ScZrNi2Sn2 (R3m) | r2SCAN | mean imaginary relative permittivity ε″ due to interband transitions in the 800–2500 nm range: 8.8 | average C_abs/V of a small sphere in water (λ = 700–1350 nm): 3.0 μm² per μm³ | average C_abs/V of a small sphere in water (λ = 400–700 nm): 8.6 μm² per μm³
Co4Fe3Si (I4/mmm, #139) | r2SCAN | mean imaginary relative permittivity ε″ due to interband transitions in the 800–2500 nm range: 18.9 | average C_abs/V of a small sphere in water (λ = 700–1350 nm): 5.9 μm² per μm³ | average C_abs/V of a small sphere in water (λ = 400–700 nm): 12.8 μm² per μm³
In5Te3 (Cmcm) | r2SCAN+rVV10 | mean imaginary relative permittivity ε″ due to interband transitions in the 800–2500 nm range: 27.1 | average C_abs/V of a small sphere in water (λ = 700–1350 nm): 2.9 μm² per μm³ | average C_abs/V of a small sphere in water (λ = 400–700 nm): 9.4 μm² per μm³
Bi2MnTi4 (I4/mcm, #140) | r2SCAN+rVV10 | mean imaginary relative permittivity ε″ due to interband transitions in the 800–2500 nm range: 28.0 | average C_abs/V of a small sphere in water (λ = 700–1350 nm): 3.5 μm² per μm³ | average C_abs/V of a small sphere in water (λ = 400–700 nm): 11.1 μm² per μm³
W11Ta5 (Pm, #6) | r2SCAN | mean imaginary relative permittivity ε″ due to interband transitions in the 800–2500 nm range: 33.4 | average C_abs/V of a small sphere in water (λ = 700–1350 nm): 4.5 μm² per μm³ | average C_abs/V of a small sphere in water (λ = 400–700 nm): 11.8 μm² per μm³
W3TiN4 (Pm-3m, #221) | r2SCAN | mean imaginary relative permittivity ε″ due to interband transitions in the 800–2500 nm range: 53.1 | average C_abs/V of a small sphere in water (λ = 700–1350 nm): 0.78 μm² per μm³ | average C_abs/V of a small sphere in water (λ = 400–700 nm): 9.5 μm² per μm³
ZnNi4Sc (F-43m, #216) | r2SCAN | mean imaginary relative permittivity ε″ due to interband transitions in the 800–2500 nm range: 57.7 | average C_abs/V of a small sphere in water (λ = 700–1350 nm): 3.5 μm² per μm³ | average C_abs/V of a small sphere in water (λ = 400–700 nm): 19.6 μm² per μm³
Nb6SiC3 (P21/m) | r2SCAN | mean imaginary relative permittivity ε″ due to interband transitions in the 800–2500 nm range: 45.0 | average C_abs/V of a small sphere in water (λ = 700–1350 nm): 4.3 μm² per μm³ | average C_abs/V of a small sphere in water (λ = 400–700 nm): 12.9 μm² per μm³